Simulation summary

GGA-PBEsol predicts that Al2BPAs2 (P3m1) (+1% biaxial strain in the (0001) plane) has a computed bandgap of 0.3 eV.